| Formula | Space group | System | Functional | Remark | Result |
|---|---|---|---|---|---|
| cobalt monosilicide (CoSi) | P213, no. 198 | B20 structure, (001)[100] shear, other stresses relaxed | r2SCAN meta-GGA | not checked against measurements | engineering shear strain at peak shear stress 18.6 % |
| reaction RhCp(CO)2* → Rh(cyclo[CCHCHCHCH])(CO)2* + H* on Rh(211) precovered with 11.2 H per nm² | - | slab area 1.78 × 10⁻¹⁴ cm² per cell | RPBE//rev-vdW-DF2 | an adsorbate's ring lies on the surface, and has nearly left its metal; the barrier may be too low, as DFT didn't follow the whole path; DFT didn't follow the whole path; the saddle is mainly another motion than the bond's breaking | activation barrier relative to the adsorbed reactant 0.78 eV |
| N dangling bond (backed by two Si) with added H near the interface of SiO2 on Si3N4 (model 2) | - | 2.9 Å deep in a-Si3N4, measured from interface 2 | HISS | one site in one model; shallow levels aren't counted; a lower structure may be missing | equilibrium charge state over the entire bandgap of amorphous Si3N4 0.00 e |
| the reaction Ti(CH3CH(CH3)O)4* → Ti(CH3CH(CH3)O)3(CH3C(CH3)O)* + H* on Si-terminated C54-TiSi2(111) precovered with 7.7 Cl per nm² | - | 1.82 nm² cell | rev-vdW-DF2 | this method missed its lab check on clean surfaces' barriers; the surface itself rearranges; the layer rearranges into a higher form than its reference, and a lower one may exist; may include a further rebuilding of the surface; it binds differently on the clean surface | ETS(covered) − ETS(clean), both relative to the gas phase 1.40 eV |
| the transition state in the aqueous cleavage of the Cd-S bond of Cd(OH)(H2O)2-SH (a cluster model of CdS) by water | - | 3 further explicit waters, in pure water, hydrolysis; at this point: Cd-S breaks | ωB97M-V/SMD//B3LYP-D4 | - | bond order (Wiberg) of the Cd–S linkage to the departing fragment 0.04; intrinsic atomic orbital partial charge on the central cadmium atom 1.56 e; charge of the departing S atom in the intrinsic atomic orbital basis -0.81 e |
| reaction Al(dmap)Cl2* → AlCl2* + dmap* on Al-terminated NiAl(100) | - | dmap: 1-dimethylamino-2-propoxide | optB88-vdW//rev-vdW-DF2 | the same calculation in rev-vdW-DF2 missed its lab check; only an estimate, as no saddle converged; further bonds break past the saddle | activation barrier relative to the adsorbed reactant 1.43 eV; ETS − E(gas-phase reactant) -1.26 eV |
| In-Ga-Zn oxide (amorphous, 1:4:1 metal atomic ratio) | - | O atom (bonded to 3 Ga at 1.81 to 1.93 Å), undefected host, quenched structure no. 8 | LAK on r²SCAN geometries | such values missed their lab check; a learned potential made the glass | ¹⁷O quadrupolar coupling constant C_Q 4.44 MHz |
| interstitial H in amorphous In-Ti oxide (In:Ti = 5:1) | - | mean over sites | DD-PBE0 | a learned potential made the glass; not checked against measurements; only 6 of 18 sites gave a value | Ea,min of the single hop from H on metal to hydroxyl, q = -1 0.98 eV |
| the aqueous cleavage of the Si-Si bond of Si(OH)3-Si(SiH3)2GeH3 (a cluster model of SiGe) by F⁻ | - | 3 further explicit waters, etchant at 1 mol/L, associative path | LC-ωPBE-D3(BJ)/SMD//B3LYP-D4 | this method missed its lab check | G_rel of the reactant complex (RC) at 25 °C, with the infinitely separated reactants set to zero 17.1 kJ/mol; relative Gibbs energy of TS1 (Si-F formation, 25 °C, separated reactants taken as zero) 46.0 kJ/mol; ΔG for forming the first intermediate, an adduct, from the separate reactants at 25 °C 30.8 kJ/mol; free energy of the Si–Si cleavage transition state TS2 at 25 °C relative to the reactants at infinite separation 52.2 kJ/mol; Gibbs free energy of the second intermediate (bond cleaved, new group on the central atom) relative to the separated reactants at 25 °C 19.2 kJ/mol; free energy of the third activated complex (H transfer) relative to the sum of the individual reactant free energies at 25 °C 29.8 kJ/mol |
| Mn on the Si site at the tetragonal MoSi2(110)/O-terminated α-quartz SiO2(0001) coincidence interface | - | area per solute 1.59 nm², supercell with 9:7 surface cells, rotation angle 19°, in-plane strains in SiO2 of 4.4% and 4% | r2SCAN meta-GGA | not checked against measurements; an idealized interface, with no sites tried inside the SiO2; the partner has distorted; the fracture surfaces are metastable; a lower, rearranged form isn't counted; the conductor would break within itself first; the bare oxygen-rich face may have a lower form | free surface segregation energy, bulk MoSi2 substitutional site → MoSi2 fracture surface (negative when surface-bound) -1.53 eV |
| amorphous Al2O3 on monolayer MoS2 | - | O atom (bonded to 2 Al at 1.71 to 1.72 Å with an angle of 116°; 0.0 Å from the defect's centre; 1.1 Å into the amorphous Al2O3 from the interface) at an O dangling bond (backed by two Al) (charge -1; 1.1 Å into the amorphous Al2O3 from the interface) in a stack | HSE06 ΔSCF on HSE06+D3(BJ) geometries | atoms' shifts narrowly missed their lab check; one small model of the interface; includes a wider rearrangement of the stack; not converged with the cell's size | O 1s CLS vs. mean BE inside defect-free a-Al2O3 -2.18 eV |
| amorphous SiO2 with a free OH density of 1.4 nm⁻² | - | etch step (*O)2Si(OH)2 + H2O(g) → (*O)Si(OH)3 + *OH (H2O breaking the Si-O back bond; once the site has reacted with 1 H2O), surface Si with pre-reaction bonds to O of 1.61, 1.63, 1.63 and 1.64 Å, of which the 1.61 Å one breaks, lateral cell area 1.45 nm² | HSE06-D3(BJ)//r²SCAN+rVV10 | one patch of a glass that a learned potential made; one site of one small amorphous model; the surface is metastable, as it has a lower form | theoretical HOMO–LUMO gap of the thin slab before the step, including surface states 7.10 eV; vacuum-aligned HOMO level of the starting slab -8.76 eV; slab conduction band minimum (CBM) including surface states, relative to vacuum, before reaction -1.66 eV; theoretical E_gap (thin slab, incl. surface states, products adsorbed) 6.89 eV |
| gas-phase oxidative addition Rh(EtCp)(CO) + GeH4 → RhH(EtCp)(GeH3)(CO) | - | - | ωB97M-V//ωB97X-D3(BJ) | this method missed its lab check on transition metals' reaction enthalpies | H(products) − H(reactants) at 298 K -202.8 kJ/mol; Gibbs free energy of reaction at 100 °C and 1 bar -142.6 kJ/mol; Gibbs free energy of reaction at 200 °C and 1 bar -126.2 kJ/mol; Gibbs free energy of reaction at 300 °C and 1 bar -110.0 kJ/mol; Gibbs free energy of reaction at 400 °C and 1 bar -93.8 kJ/mol |
| magnesium aluminate spinel | - | substitutional Bi impurity at the Mg site | HSE06 hybrid DFT | - | lowest stable charge state q -1 e |
| gaseous B2(OH)4 | - | name: tetrahydroxydiboron | G0W0@ωB97X-D3(BJ)//ωB97X-D3(BJ) | not checked against measurements | BE of occupied level 11 (levels counted from the highest, degeneracies grouped) 31.7 eV; BE of occupied level 12 (levels counted from the highest, degeneracies grouped) 32.6 eV |
| ZB indium phosphide | - | substitutional Ru impurity at the In site, lowest-energy configuration for each charge state | r2SCAN meta-GGA | - | P_min (q = 0), lowest principal value of the elastic dipole tensor Pij (P > 0 for expansion) -9.4 eV; P2 (q = 0), elastic dipole tensor eigenvalue with P1 ≤ P2 ≤ P3 (positive for expansion) -8.8 eV; largest eigenvalue of the defect force-dipole tensor at charge 0 (positive when the defect expands the lattice) -3.6 eV |
| In-Ga-Zn oxide (amorphous, 3:1:2 metal atomic ratio) | - | O atom (bonded to 3 In and 1 Zn; 3.17 Å from the defect) at an O vacancy with one H 4.4 Å away (charge -1; as H on metal; the missing O was bonded to 3 In; the metals nearest to the vacant site are In at 1.5 Å, In at 2.2 Å, Ga at 2.5 Å, In at 2.7 Å and In at 3.5 Å) | r2SCAN meta-GGA | not checked against measurements; a learned potential made the glass; it may ionize in a larger cell; metals trap two of the electrons, and in HSE06 such forms are almost never as stable as charge +1; includes a lasting rearrangement of the glass; without the cell's charged background, about 0.2 eV higher per unit of positive charge; with the core hole its sign may differ | initial-state O 1s core-level shift (CLS) from the mean O binding energy in the defect-free film 0.00 eV; O 1s BE shift (initial state only, same atom, defective minus pristine) 0.07 eV |
| rhombohedral perovskite lanthanum aluminate | - | complex formed by a substitutional Hf impurity at the Al site and a substitutional Sr impurity at the La site, lowest-energy configuration for each charge state | DD-r²SCAN | rough, as the host's stress is far from linear; not checked against measurements | pressure coefficient of the (+1/0) transition level relative to the valence band maximum -7 meV/GPa; pressure derivative of the (+1/0) level depth below the conduction-band minimum -1 meV/GPa |
| β-gallium oxide | C2/m, no. 12 | substitutional Mo impurity at the Ga site, at the Ga site with 6 O neighbors (average distance 2.00 Å), spin moment 0 μB in the +3 charge state and 1 μB in the +2 charge state, with the +3 charge state in a metastable structure | r2SCAN meta-GGA | such values missed their lab check | free-to-bound emission linewidth at 0 K (electron capture in charge state +3) 0.52 eV |
| reaction SiH3N(CH3)2* → SiH2N(CH3)2* + H* on Si-terminated CoSi2(111) precovered with 2.7 Me-amd per nm² | - | 1.49 nm² cell, Me-amd: N,N'-dimethylacetamidinate | optB88-vdW//rev-vdW-DF2 | the same calculation in rev-vdW-DF2 missed its lab check on clean surfaces' barriers; an adsorbed state may be short-lived; the layer has a lower arrangement that the search missed | activation barrier relative to the adsorbed reactant 0.79 eV |
| hydroxylated In2O3 (bixbyite) (111), 3.4 bridging OH/nm^2 | - | reaction O-SnMe3* + H2O → O-SnMe2(OH)* + CH4 (co-reactant's ligand exchange; following O-H* + SnMe4 → O-SnMe3* + CH4; the grafted Sn is bonded to one O of the surface), slab model with a 1.78 nm² lateral cell | r²SCAN+rVV10 | - | ZPE shift of the forward reaction barrier, from the adsorbed state 0.02 eV; difference in zero-point energy between the transition state and the separated reactants 0.13 eV; zero-point vibrational energy (ZPVE) correction to the adsorption energy of the reactant before it reacts 0.12 eV; difference in zero-point energy between the separated products and the separated reactants (products minus reactants) 0.04 eV |
| nitrogen incorporated in place of oxygen in an amorphous In-Ga-O network (In-to-Ga ratio of 1 to 5) | - | mean over sites, EF = Ec, versus ½N2 and ½O2 | HSE06 hybrid DFT | a learned potential made the glass; not checked against measurements, and a related check on crystals missed; a single hole may be bound too weakly | E_form, charge state 0 4.58 eV |
| elementary step HCOOH* → COOH* + H* on CO-covered Ir(211) with 9.1 preadsorbed CO per nm² | - | slab area 1.09 × 10⁻¹⁴ cm² per cell | harmonic transition-state theory on RPBE//rev-vdW-DF2 | any barrier to entering the layer is left out | log₁₀ of the reaction probability per gas-surface collision at 300 °C, without blocking by the layer -17.2 |
| aqueous [Ir(C6H5N3)(H2O)5]³⁺ | - | octahedral, singlet, ligand bound by 1 ring N, protonated at ring N; ligand, in any protonation state: benzotriazole | ωB97M-V/SMD//B3LYP-D4 with no outer waters | - | partial charge on Ir from IAO population analysis 1.37 e; intrinsic atomic orbital charge on the benzotriazole ligand 0.35 e; average H2O ligand charge (IAO) 0.26 e; q_IAO(most positive H) 0.459 e |
| polar orthorhombic (Pca21) ZrO2 with Zn on 6.25% of the cation sites and Mo on 6.25% of the cation sites | - | no applied stress, random alloy modelled by one Zr28Zn2Mo2O64 SQS, single-domain, axis convention: 1 the longest axis, 3 parallel to P on the fluorite-referenced branch | DFT (PBEsol) | not checked against measurements | elastic stiffness C11 300 GPa; elastic stiffness C22 341 GPa; elastic stiffness C33 342 GPa; elastic stiffness C23 117 GPa; elastic stiffness C13 91 GPa; elastic stiffness C12 116 GPa |
| O in a subsurface interstitial site below the N-terminated (10-11) face of TaN in the ε phase | - | O coverage of 1.2 atoms/nm², most favorable site 2.15 to 4.3 Å beneath the surface | r²SCAN+rVV10 on rescaled rev-vdW-DF2 geometries | the same calculation in rev-vdW-DF2 missed its lab check on pure metals | O absorption energy relative to H2O(g) − H2(g) (negative if exothermic) -0.06 eV; energy difference ΔE with respect to O at the surface adsorption site 2.37 eV |
| a Ga dangling bond (backed by three N) with added S near the interface of SiO2 on the polar faces of GaN | - | 0.7 Å into the GaN from interface 1, the Ga face, (0001), of GaN against SiO2 | HSE06 hybrid DFT | one site in one model; the passivant doesn't stay bonded at the defect; the defect moves or rebonds away from this site; its rebonding leaves an atom further out short of a bond; its depth differs with its charge; this method missed its lab check | one third of the trace of the 69Ga hyperfine tensor A, atom with the most spin, charge state +4 2927.8 MHz |
| silicon dangling bond back-bonded to one silicon and two germanium atoms near the interface of HfO2/SiO2 on Si0.75Ge0.25(001) biaxially strained to match silicon | - | 0.6 Å into the Si0.75Ge0.25 from interface 4, the lower (001) face of Si0.75Ge0.25 against SiO2, total charge -1, reaction: Si-H → bare Si + H in a nearby bond | r²SCAN + harmonic transition-state theory | one path at one site in one model; the bonds that change differ from those named; only H's modes are counted; no tunnelling; the same calculation in HSE06 missed its lab check | kr,H/kr,D at 125 °C 2.5; kr,H/kr,D at 400 °C 1.8 |
| fluorinated monoclinic HfO2(-111), with 18.3 F per nm² | - | one impact of a neutral 25 eV F atom, incident along the normal, aimed at a point 0.1 Å from the highest Hf atom, on a line that passes 0.54 Å from F 1.8 Å above the top and 0.10 Å from Hf at the top, slab at 0 K | r²SCAN molecular dynamics | one trajectory, not a mean | F projectile depth at deepest penetration (from the topmost host atom, positive downward) -1.07 Å; closest approach d_min of the incident particle to any F atom 1.11 Å; closest approach d_min of the incident particle to any Hf atom 1.75 Å; closest approach d_min of the incident particle to any O atom 1.68 Å; maximum E_recoil over all O atoms of the slab 4.45 eV; maximum E_recoil over all Hf atoms of the slab 1.02 eV |
| Zn-for-W substitution in amorphous W2C | - | averaged over sites | RPBE on r²SCAN geometries | not checked against measurements; a learned potential made the glass | E_sub (vs. bulk Zn and bulk W) 0.71 eV |
| initially bare GaN(10-10), after adsorbing 8.1 F per nm² | - | reaction HF(g) → F(surface) + 1/2 H2(g), 0.99 nm² cell | HSE06//r²SCAN+rVV10 | not checked against measurements; a rebuilt layer, which a real surface needn't reach | mean energy of reaction for building up this coverage from zero -0.53 eV |
| GeH4 adsorbed on Si(111), with one Cl on each top Si atom | - | coverage 0.87 per nm², intact | r²SCAN+rVV10 | - | net Bader charge of the adsorbate 0.01 e; adsorption-induced vacuum level shift 0.01 eV |